compound & space group & case & method & remark & result \\
\hline
lanthanum niobium sulfide (LaNbS$_4$) & #13 & - & TASK & doubtful & directional harmonic mean hole mass ⟨1/m$_h$*⟩⁻¹ 0.697 m₀ \\
BI$_3$ (boron iodide) & #176 & under 2 GPa pressure & r2SCAN+D3(BJ) & without LO-TO splitting & top zone-centre optical mode 696 cm-1 \\
LuCu4Au & F-43m & - & mBEEF & - & heat of formation -0.39 eV/atom \\
VAsO$_5$ (vanadyl arsenate) & #129 & - & r²SCAN & - & electron effective mass 3.06 m₀ \\